compound, space group, case, functional, remark, result
vacuum-separated ZrO₂ (100) slab containing 6 cation planes and constructed from the antipolar orthorhombic structure (space group Pbca), -, "indexed in a 10.1 × 5.3 × 5.1 Å basis, double-sided H₂O adsorption, 3 per side per 27 Å² cell", r²SCAN+rVV10, not checked against measurements; some molecules are loosely bound and turn easily; sensitive to the arrangement of H; the k-mesh can miss a band edge, VBM depth below the mean vacuum level of the two faces 6.50 eV; electron affinity averaged over both surfaces 2.04 eV; calculated band gap E_g (counting any surface states) 4.47 eV
formation of Sn(OH)₂(CH₃)(OC(O)(CH₃)) and Sn(OH)₃(CH₃) from Sn(OH)₂(CH₃)(OSn(OH)₂(CH₃)) and CH₃COOH in water, -, "undissociated species, c = 1 mol/L, pure H2O as implicit solvent only", PBE0-D3(BJ)/SMD//B3LYP-D4, checked against only a few measurements, ΔG_rxn at 25 °C -15.9 kJ mol⁻¹
"amorphous mixed oxide of indium, gallium and zinc in the atomic proportions 10:1:1", -, "O atom (bonded to 4 In; 3.11 Å from the defect) at an O vacancy (charge 0; the missing O was bonded to 3 In; nearest metals In at 1.3 Å, In at 1.9 Å, In at 2.5 Å, In at 3.6 Å and In at 3.6 Å)", r²SCAN, not checked against measurements; a learned potential made the glass; includes a lasting rearrangement of the glass; with the core hole its sign may differ, initial-state ΔBE(O 1s) vs. the O mean in the defect-free film 0.22 eV; defect-induced initial-state shift in the O 1s binding energy of the same atom 0.02 eV
formation of adsorbed cyclopentadiene and H* from cyclo[CH₂CH₂CHCHCH]* on Co(0001), -, -, rev-vdW-DF2, this method missed its lab check, forward activation barrier from the adsorbed reactant 0.27 eV
RuO₂/Ru(0001) interface with hcp Ru and a thin melt-quenched RuO₂ layer, -, "layer coverage 41 nm⁻², mean over 2 configurations, surface supercell area 101 Å²", r²SCAN, a learned potential made the layer, "avg. Ru-O bond length, deposit–substrate 2.06 Å; average bond distance from added ruthenium atoms to neighbouring substrate ruthenium atoms 3.07 Å"
interstitial H atom near the interface of a GeO₂ layer on Ge(001), -, "depth of 0.8 Å in amorphous GeO₂ from interface 1, 1 O neighbor(s) in charge state +1, 1 O neighbor(s) in charge state -1", HSE06, "one site in one model; shallow levels aren't counted; includes a wider rearrangement of the stack; the H stays a proton, with its electrons on the stack's own atoms", equilibrium charge state at E_F = E_VBM of Ge 1 e; stable charge q with the Fermi energy at the bottom of the Ge conduction band -1 e
AuCa, Cmcm, "r²SCAN geometry, a < c < b setting", PBEsol + Boltzmann transport with a constant mean free path, not checked against measurements, transverse orbital magnetoresistance Δρ/ρ at Bλ = 100 T nm (averaged over three axes) 1.1 %; transverse orbital magnetoresistance Δρ/ρ at Bλ = 1000 T nm (averaged over three axes) 35 %; orbital Δρ_∥/ρ_0 averaged over three axes at Bℓ = 100 T·nm 0.47 %; orbital Δρ_∥/ρ_0 averaged over three axes at Bℓ = 1000 T·nm 14 %
amorphous In-Ga-Zn oxide (In:Ga:Zn = 3:1:2), -, "O atom (bonded to 2 In, 1 Ga and 1 Zn at 1.93 to 2.47 Å), defect-free, quenched sample 4", HSE06 on r²SCAN geometries, such values missed their lab check; a learned potential made the glass, ¹⁷O QCC (C_Q) 1.96 MHz